Computed values

| Crystal | System | Theory | Remark | Result |
|---|---|---|---|---|
| Ge at the Σ13 (510)[001] symmetric tilt grain boundary in bcc Mo | one impurity atom per 0.76 nm² | r2SCAN meta-GGA | only its sign was checked against measurements | Rice-Wang ΔW_sep per solute, most favorable free-surface site on either side of the fracture (< 0 embrittling) -1.39 eV; areal change in separation energy caused by the solute, for the most favorable site on either fracture surface -0.29 J m-2 |
| hafnium at the coincidence-lattice interface between Mo(110) and bcc Ta(110) | 1 solute per 0.63 nm², 9:8 surface unit cell match, twist angle 19.5°, Ta strain 1.1% and 1.1% | RPBE | the same calculation in r2SCAN missed its lab check; an idealized interface, with no sites tried inside the Ta; an atom of the conductor has entered the other material | Rice-Wang strengthening energy per solute atom (positive = strengthening, negative = embrittling), solute remaining on the Mo surface -0.84 eV |
| P at the coincidence-site interface formed by Mo(110) and wurtzite-type AlN(000-1) with N termination | Γ = 1/0.84 atoms/nm², 6:5 interface supercell, twisted by 19.5°, AlN lattice strained 1.4% and -0.6% | r2SCAN meta-GGA | this method missed its lab check; an idealized interface, with no sites tried inside the AlN | Rice-Wang strengthening energy per solute atom (positive = strengthening, negative = embrittling), solute remaining on the Mo surface -0.93 eV; work of separation with solute minus that without, per area (solute on the Mo side of the fracture) -0.18 J m-2 |
| Mn replacing Si at the (114)[1-10] STGB in C11b MoSi2 | one impurity atom per 0.81 nm² | GGA-PBEsol | not checked against measurements; the fracture surfaces are metastable | effect of solute on work of separation, per solute atom, Rice-Wang (positive = cohesion-enhancing, negative = embrittling), without solute rearrangement to other surface sites 1.43 eV |